interstitial hydrogen close to the interface of SiO₂ with the (1-100) face of 4H-SiC, 1.7 Å from interface 1 in a-SiO₂, bonded to 1 O for q = +1 and to 1 O for q = -1
functional: r2SCAN meta-GGA
remark: one site in one model; its rebonding leaves an atom further out short of a bond; involves a charge that breaks a bond of the interface's own; the H stays a proton, with its electrons on the stack's own atoms; the same calculation in HSE06 missed its lab check
E(+1/0) − E_V in terms of the 4H-SiC valence band edge: 0.41 eV
E(0/-1) − E_V in terms of the 4H-SiC valence band edge: 1.60 eV

C vacancy near the interface of Al₂O₃ on the (0001) face of 4H-SiC, within the 4H-SiC layer, 1.4 Å from its Si-polar (0001) face adjoining Al₂O₃ at interface 1, site bonded to 4 Si
functional: HSE06 hybrid DFT
remark: one site in one model; the defect moves or rebonds away from this site; this method missed its lab check
E(+2/0) − E_V in terms of the 4H-SiC valence band edge: 1.96 eV
thermodynamic charge-transition level ε(+2/0) below the conduction-band minimum of 4H-SiC: 1.17 eV
ε(+2/0) − E_VBM, a-Al₂O₃: 3.55 eV
(+2/0) charge transition level below the CBM of amorphous Al₂O₃: 1.89 eV